DFT results

Th5Al6 (Cmmm) | r2SCAN meta-GGA | shear modulus 44 GPa | Young's modulus 111 GPa
A15 PbNb3, (100) facet | r2SCAN meta-GGA | adsorption energy of whole CH4 in r2SCAN -0.20 eV